Simulation summary

r2SCAN+rVV10 gives the Al(111)/wz-Al₀.₆₇Sc₀.₃₃N(0001)/Al(111) heterostructure under short-circuit conditions (t_FE = 10 cation layers, ordered alloy (minority-cation zigzag chains), Al (fcc) strained to the FE, abrupt interfaces, single domain) (remark: not checked against measurements; an electrode reconstructed) an out-of-plane electric field in the film (negative if it opposes the polarization) of 0.7 MV/cm.
r2SCAN predicts that a Ga atom (bonded to 5 O; 3.53 Å from the defect) at an O vacancy holding one H (charge -1; as H on metal; the missing O was bonded to 1 Ga and 3 Zn; nearest metals Zn at 2.0 Å, Ga at 2.0 Å, In at 2.1 Å, Zn at 2.8 Å and Ga at 2.9 Å) in amorphous InGaZnO₄ quenched at 3 K/ps (remark: not checked against measurements; a learned potential made the glass; metals trap two of the electrons, and in HSE06 such forms are almost never as stable as charge +1; without the cell's charged background, about 0.2 eV higher per unit of positive charge; with the core hole its sign may differ) has an initial-state Ga 1s binding-energy shift (relative to its element's mean in the defect-free film) of 0.19 eV and an initial-state Ga 1s binding-energy shift (relative to the same atom without the defect) of -0.13 eV.
r2SCAN gives a Si dangling bond (backed by three Si, a model of the Pb1 centre) with added F near the interface of Si₄O₅N₂/Si(001) interface (1.1 Å deep in Si, measured from interface 2) (remark: one site in one model; the site was built around H, so may be tight; a lower structure may be missing; not checked against measurements) a binding energy (positive if bound) relative to interstitial F 5.3 Å into the Si (Fermi level at the VBM of Si) of 2.12 eV, a binding energy (positive if bound) relative to interstitial F 5.3 Å into the Si (Fermi level at mid-gap of Si) of 2.50 eV and a binding energy (positive if bound) relative to interstitial F 5.3 Å into the Si (Fermi level at the CBM of Si) of 2.69 eV.
r2SCAN on r2SCAN+rVV10 geometries predicts that a C atom (in C10H18HfNO; bonded to 3 H and C; one of 2 alike) of the adsorbed product of the step O-Hf(C5H5)(NMe2)2* + iPrOH → O-Hf(C5H5)(NMe2)(OiPr)* + HNMe2 (earlier: HfCp(NMe2)3 binds at O-H and loses NMe2 as HNMe2) on α-cristobalite SiO2(101) with 4.9 single silanols per nm² (coverage 0.61 per nm²) (remark: the product may have lower forms) has a Bader charge of C (ground state) of 0.02 e, a Bader charge of C (with the core hole, counting its charge) of -1.12 e, an adsorbate's gain of Bader electrons with the core hole (which overstates the charge transfer) of 0.06 and a range of the initial-state C 1s shifts over the like atoms (highest less lowest) of 0.25 eV.
HSE06 on r2SCAN geometries gives a Zn atom (bonded to 4 O at 1.91 to 2.07 Å) in amorphous Ga-Zn oxide (Ga:Zn = 1:5) (defect-free, quenched sample 2) (remark: such values missed their lab check; a learned potential made the glass) a quadrupole coupling C_Q of ⁶⁷Zn of -22.1 MHz.
PBEsol predicts that a 4-atom Ta cluster on monolayer WSe2 (unreacted with the surface) (remark: the same calculation in r2SCAN+rVV10 missed its lab check) has an energy of the heaped or upright form less the flat-lying form of -1.14 eV.
HSE06 on r2SCAN geometries gives a Zn atom (bonded to 4 O at 1.93 to 2.06 Å) in non-crystalline In–Ga–Zn oxide with [In]:[Ga]:[Zn] = 5:1:3 (defect-free quenched configuration #4) (remark: such values missed their lab check; a learned potential made the glass) a quadrupole coupling C_Q of ⁶⁷Zn of -24.8 MHz.
HSE06 predicts that polar orthorhombic (Pca21) HfO2 with Sn on 18.8% of the cation sites (stress-free, one quasi-random Hf26Sn6O64 cell, single domain, axis 1 the long one and 3 along the polarization as counted from fluorite) (remark: not checked against measurements) has a piezoelectric constant e33 of -2.83 C/m², a piezoelectric constant e31 of -4.91 C/m², a piezoelectric constant e32 of -2.36 C/m², a piezoelectric constant e15 of -0.85 C/m² and a piezoelectric constant e24 of 0.19 C/m².
RPBE gives interstitial C at the coincidence interface of tetragonal MoSi2(110) with N-terminated TiN(111) (one solute atom per 0.71 nm², matched at 4:9 surface cells, rotated by 0.1°, TiN strained by 0.9% and 0.6%) (remark: the same calculation in r2SCAN missed its lab check; an idealized interface, with no sites tried inside the TiN; the fracture surfaces are metastable) a Rice-Wang change in the work of separation per solute atom (negative if embrittling) (solute on the MoSi2 fracture surface) of -1.06 eV.
transition-state theory on r2SCAN+rVV10 predicts that the reaction MoCl5 → MoCl4* + Cl* (dissociative adsorption) on Ti(0001) surface, no adsorbates or surface termination groups (in-plane supercell area 1.19 nm²) (remark: this method missed its lab check on barriers; r2SCAN+rVV10's magnetism here may be an artefact) has a log10 of the rate constant of crossing the barrier in s⁻¹ (from the adsorbed state, 100 °C) of 11.0, a log10 of the rate constant of crossing the barrier in s⁻¹ (from the adsorbed state, 200 °C) of 11.3, a log10 of the rate constant of crossing the barrier in s⁻¹ (from the adsorbed state, 300 °C) of 11.5 and a log10 of the rate constant of crossing the barrier in s⁻¹ (from the adsorbed state, 400 °C) of 11.7.
r2SCAN + Boltzmann transport (3- and 4-phonon and isotope scattering) gives monoclinic ZrO2 (space group P21/c) (300 K, relaxation-time approximation) (remark: the host's anharmonic force constants fit less well than usual) a phonon frequency (below which 10% of the heat is carried) of 0.90 THz, a phonon frequency (below which 50% of the heat is carried) of 2.9 THz and a phonon frequency (below which 90% of the heat is carried) of 8.3 THz.
a collision-limit estimate on ωB97M(2)//PBE0-D3(BJ) predicts that the gas-phase reaction WF2Cl4 → WF2Cl3 + Cl (remark: not checked against measurements) has a log10 of an upper bound on the high-pressure rate constant in s⁻¹ (200 °C) of -7.9, a log10 of an upper bound on the high-pressure rate constant in s⁻¹ (300 °C) of -3.4 and a log10 of an upper bound on the high-pressure rate constant in s⁻¹ (400 °C) of -0.3.